Simulation summary

* CsNaVF2Br4 (#119): DFT (r2SCAN) hole mass (harmonic mean over directions) 3.745 m_e, largest spin moment on one atom 0.984 μB
* C3H3BrO2 (#36), external pressure of 4 GPa: r²SCAN+D3(BJ) (remark: doubtful) hole mass (harmonic mean over directions) 2.640 m_e
* Pb3CdSnS5 (#160): DFT (r2SCAN) hole mass (harmonic mean over directions) 0.269 m_e
* AlGaS2Te (#78): DFT (PBEsol) (remark: doubtful) hole mass (harmonic mean over directions) 1.712 m_e
* ordered Ga0.75Al0.25P0.25As0.75 (#156), -1% equibiaxial strain in (10-10): DFT (PBEsol) hole mass (harmonic mean over directions) 0.171 m_e, energy relative to the unstrained cell 2.350 meV/atom, mean in-plane stress, positive in tension -1.621 GPa
* ordered Mg0.5Cd0.25Zn0.25O (#156), +1.2% equibiaxial strain in (0001): optPBE-vdW hole mass (harmonic mean over directions) 1.034 m_e, energy relative to the unstrained cell 1.718 meV/atom, mean in-plane stress, positive in tension 1.818 GPa
* CdN6 (#14): rev-vdW-DF2 hole mass (harmonic mean over directions) 1.746 m_e
* ilmenite-type ZnSiO3 (R-3): DFT (r2SCAN) (remark: doubtful) hole mass (harmonic mean over directions) 2.161 m_e